Computed values

According to DFT (PBEsol), the (100) surface of tetragonal Cu8Ge (I4/mmm) (film 7.6 angstroms in thickness) has a work function of 4.60 eV.
At the r2SCAN+D3(BJ)-ATM level, the (10-10) surface of trigonal Ta2W9Mo (P-3m1) (film 7.8 angstroms in thickness) shows a work function of 4.26 eV.
At the DFT (LDA) level, the (110) surface of B19 MoPt (film 7.0 angstroms in thickness) shows a work function of 4.93 eV.
At the DFT (PBEsol) level, the (11-20) surface of trigonal TaCo2NiSi5 (P3m1) (film 3.8 angstroms in thickness) shows a work function of 4.81 eV.